Task: estimate the DFT (r2SCAN) result for Co5H3 in C2/m.
Answer: largest local moment 1.69 Bohr magnetons, magnetization 1.53 T, unsigned degree of spin polarisation at EF 64 % and energetic preference for ferromagnetism over the lowest-lying alternative ordering 92 meV per magnetic atom

Task: estimate the DFT (r2SCAN) result for orthorhombic Ag2PbCu2Pd2O8 in Fmmm.
Answer: ΔEf -0.61 eV atom⁻¹